Calculated properties

According to DFT (r2SCAN), TiMnPd6Zn8 (space group I4/mmm, No. 139) (remark: doubtful) has an average DOS within approximately ±0.4 eV of the Fermi level of 0.369 states/eV per atom, a spin polarisation in the vicinity of the Fermi level of -8.11 %, a highest spin moment of any atom of 3.875 Bohr magnetons and an excess enthalpy over a mechanical mixture of P4/mmm MnPd3Zn4 and P4/mmm TiPd3Zn4 of -6.305 meV/atom. According to DFT (r2SCAN), a (11-20) slab of Mg2YCu2Ge2 (space group R-3m, No. 166) (10.5 Å slab) has a γ_surf of 1.16 J/m^2. According to DFT-LDA, a (001) slab of Sc4O5 (space group I4/m, No. 87) (8.6 Å slab) (remark: doubtful: it includes the strain energy of another functional's geometry) has a γ_surf of 1.28 J/m^2. At the DFT (PBEsol) level, a (11-20) slab of SrLaZn2Si2 (space group P-3m1, No. 164) (10.5 Å slab) shows a WF of 3.51 eV. According to DFT (PBEsol), a (111) slab of L12 PtNi3 (8.3 Å slab) has a WF of 5.33 eV. According to DSH, a Si-on-As substitution (site 3 of 6) in GaAl3B2As6 (space group P3m1, No. 156) (1/24 substitution) has a calculated maximum gap around the Fermi energy of 0.655 eV and a calculated electronic gap between occupied and empty levels of 0.000 eV. At the DFT (r2SCAN) level, FrCuF3 (space group I4/mcm, No. 140) shows an a of 6.652 angstrom, a lattice constant c of 7.868 angstrom, a crystal density of 6.555 g/cm^3, a mean nearest-neighbour (NN) spacing of 2.121 angstrom and a smallest interatomic separation of 1.843 angstrom. At the hybrid DFT (HSE06) level, a Mn-on-Cu substitution in IrCuAl6 (space group P4/mmm, No. 123) (1/4 substitution) shows an average DOS within approximately ±0.4 eV of the Fermi level of 0.331 states/eV per atom, a spin polarisation in the vicinity of the Fermi level of 3.51 % and a highest spin moment of any atom of 3.980 Bohr magnetons. According to DFT (r2SCAN), a neutral Pt vacancy (site 1 of 3) in Ba2Pt5Ga4 (space group Fmmm) (33-atom cell) (remark: doubtful: the result may have an error that comes from the set-up or the analysis) has an average nearest-neighbor outward relaxation at the defect site of -0.107 angstrom. At the DFT (r2SCAN) level, In substituting for Pb (site 2 of 7) in Pb7SnSe3Te5 (space group P1) (1 in 14) shows a substitutional energy of 0.59 eV. At the SCAN+rVV10 level, neutral antisite Se on the S sublattice (site 2 of 2) in In3Se2S (space group P3m1, No. 156) (36-atom supercell) shows a calculated maximum gap around the Fermi energy of 0.786 eV and a calculated electronic gap between occupied and empty levels of 0.786 eV. At the optPBE-vdW level, the (001) surface of BaAgSbSe3 (space group P21/m) (9.0 Å film) shows a conduction band minimum below the vacuum level of 4.12 eV. At the DFT (r2SCAN) level, a free-standing 2D crystal of OsTlOCl4 shows an average DOS within approximately ±0.4 eV of the Fermi level of 0.502 states/eV per atom. According to DFT (PBEsol), BaAuGe (space group P63/mmc) has an average DOS within approximately ±0.4 eV of the Fermi level of 0.720 states/eV per atom. At the r2SCAN+D3(BJ) level, a (001) slab of aragonite (calcium carbonate) (15.9 Å slab) shows an ionization energy of 5.27 eV. According to DFT (r2SCAN), a (110) slab of Nb4Mo (space group I4/m, No. 87) (10.3 Å slab) has an average DOS within approximately ±0.2 eV of the Fermi level of 1.006 states/eV per atom. At the r2SCAN+SOC level, a (110) slab of CaMg2Ir (space group Cmcm, No. 63) (11.7 Å slab) (remark: doubtful: it includes the strain energy of another functional's geometry) shows a γ_surf of 1.09 J/m^2. At the hybrid DFT (HSE06) level, a neutral Mg interstitial in Mg3Cd5S6Se2 (space group Cm) (32-atom cell, from the pure elements) (remark: doubtful: it includes the strain energy of another functional's geometry) shows an energy of formation of 1.96 eV. According to hybrid DFT (HSE06), BaCuSeF (space group P4/nmm, No. 129) has a volume of 20.7 Å³ per atom. At the GAM level, a neutral In monovacancy (next to 4 In and 8 Ti) in Ti4AgIn3 (space group I4/mmm, No. 139) (32-atom supercell) shows an average DOS within approximately ±0.4 eV of the Fermi level of 1.199 states/eV per atom. According to PBEsol+DMFT, a film with its surfaces parallel to the (100) planes of Ni2Si (dinickel silicide) (roughly 8 Å in thickness, outermost Ni sites occupied by Pt) has a calculated bandgap energy of 0.00 eV. According to r2SCAN+SOC, a (001) slab of Sr2P (space group Fd-3m, No. 227) (12.5 Å slab) has an average DOS within approximately ±0.2 eV of the Fermi level of 0.469 states/eV per atom. According to hybrid DFT (HSE06), a (001) slab of CaTiF6 (calcium hexafluorotitanate) (space group Fm-3m, No. 225) (8.2 Å slab) has a calculated bandgap energy of 7.11 eV. According to DFT (r2SCAN), neutral antisite S on the Se sublattice (site 2 of 5) in a sheet of NbMo2SSe5 (27-atom supercell) has a WF of 5.61 eV. At the r2SCAN+rVV10 level, PbO (lead monoxide) (space group P6_3mc, No. 186) shows an orientationally averaged effective hole mass (harmonic average) of 1.261 m₀. According to DFT (PBEsol), the neutral Sr self-interstitial in SrZn3Ga9 (space group P-1, No. 2) (26-atom supercell) has a largest host-atom relaxation distance of 3.117 angstrom. According to hybrid DFT (HSE06), a (110) slab of MnAgAl2 (space group P4/mmm, No. 123) (3.9 Å slab) has a WF of 4.23 eV. At the DFT (r2SCAN) level, a Cd-on-Pd substitution (site 4 of 4) in Pt2Pd9Cu (space group P4/mmm, No. 123) (with 5.56% cadmium) shows an average DOS within approximately ±0.4 eV of the Fermi level of 1.298 states/eV per atom. According to r2SCAN+D3(BJ)+SOC, Sr substituting for Rb in RbF2 (space group I4/mmm) (1 in 8) has an average DOS within approximately ±0.4 eV of the Fermi level of 0.864 states/eV per atom. According to DFT (r2SCAN), a (110) slab of NaCNS (space group Pnma, No. 62) (9.6 Å slab) has a γ_surf of 0.27 J/m^2. According to DFT (r2SCAN), a (010) slab of LaYO4 (space group Cm, No. 8) (4.0 Å slab) has a mean nearest-neighbour (NN) spacing of 1.940 angstrom, a z_max − z_min of the slab's atomic positions of 2.287 angstrom and a smallest interatomic separation of 1.488 angstrom. According to DFT (PBEsol), a neutral Pd monovacancy (10-fold site) in Ti3Co2Pd2As4 (space group Pm, No. 6) (33-atom supercell) has an average DOS within approximately ±0.4 eV of the Fermi level of 0.687 states/eV per atom.